Crystal & System & Theory & Remark & Reaction energy for defect passivation using F$_2$ molecules as source or sink of atoms, Fermi level at the middle of the amorphous InGaZnO$_4$ band gap (exothermic negative) [eV] & ΔE of the reaction defect + HF → passivated defect + 1/2 H$_2$ at E$_F$ = midgap of amorphous InGaZnO$_4$ (ΔE < 0 exothermic) [eV] \\
\hline
V_O with added F near the a-SiO$_2$/a-InGaZnO$_4$ interface & in the amorphous InGaZnO$_4$, 0.7 Å away from interface 2 & HISS & one site in one model; a lower structure may be missing; not checked against measurements & -3.05 & -0.01 \\